DFT results

Compound & Space group & System & expt. & Theory & Remark & Result \\
\hline
tetragonal LaYCu$_{2}$O$_{2}$Te$_{2}$ & P4mm & - & - & HSE06 & - & computed largest energy gap near the Fermi level 1.998 eV; computed energy gap between occupied and unoccupied states 1.998 eV \\
hexagonal InGaO3 & P63/mmc & As substituting for O (4-fold site), 1 in 18 & undoped InGaO3 (β-Ga2O3 type, C2/m): band gap 3.3 eV (approximate) & r2SCAN & - & computed largest energy gap near the Fermi level 0.509 eV; computed energy gap between occupied and unoccupied states 0.000 eV \\
ZnTa2O6 & P42/mnm & Ca substituting for Ta, 1 in 8 & undoped ZnTa2O6 (Pbcn): band gap 4.36 eV & r2SCAN & doubtful: the moment doesn't fit the electron count, so bands are partly filled on this k-mesh & computed largest energy gap near the Fermi level 2.620 eV; computed energy gap between occupied and unoccupied states 0.000 eV \\
monoclinic CsKAgSb & P2$_{1}$/m & Sb$_{\mathrm{i}}^{0}$ defect, simulation box of 32 atoms & - & r2SCAN & - & computed largest energy gap near the Fermi level 0.671 eV; computed energy gap between occupied and unoccupied states 0.066 eV \\
MgCdSe2 & Pmc21 & - & - & HSE06 & - & computed largest energy gap near the Fermi level 2.545 eV; computed energy gap between occupied and unoccupied states 2.545 eV \\
MgCd2SSe2 & Cmc21 & - & - & evGW0@PBEsol & - & computed largest energy gap near the Fermi level 2.310 eV; computed energy gap between occupied and unoccupied states 2.310 eV \\
trigonal In$_{2}$AlPAs$_{2}$ & P3m1 & - & - & PBE0 & - & computed largest energy gap near the Fermi level 1.839 eV; computed energy gap between occupied and unoccupied states 1.839 eV \\
wurtzite zinc monoselenide & P6$_{3}$mc & C$_{\mathrm{Se}}$ defect, substituted fraction x = 1/18 & undoped ZnSe (wurtzite, P63mc): band gap 2.8 eV (300 K, direct) & HSE06 & - & computed largest energy gap near the Fermi level 1.860 eV; computed energy gap between occupied and unoccupied states 0.000 eV; net magnetic moment of the simulation cell (spin only) 2 μ_B; largest atomic spin magnetic moment 0.498 μ_B \\
monoclinic CsBiO$_{2}$ & C2/c & - & - & GW (G0W0@r²SCAN) & - & computed largest energy gap near the Fermi level 3.793 eV; computed energy gap between occupied and unoccupied states 3.793 eV \\
monoclinic tungstia & P2$_{1}$/c & Ti$_{\mathrm{W}}$ defect (site 2 of 2), substituted fraction x = 1/8 & WO3 (P21/c): band gap 2.6 eV (n-type) & DD-PBE0 & doubtful & computed largest energy gap near the Fermi level 1.988 eV \\
monoclinic InAl$_{5}$P$_{2}$Sb$_{4}$ & Cm & - & - & MVS & - & computed largest energy gap near the Fermi level 1.269 eV; computed energy gap between occupied and unoccupied states 1.269 eV \\
cubic Cs$_{2}$NaInBr$_{6}$ & Fm-3m & O$_{\mathrm{i}}^{0}$ defect, simulation box of 30 atoms & - & r2SCAN & - & computed largest energy gap near the Fermi level 2.377 eV; computed energy gap between occupied and unoccupied states 2.377 eV \\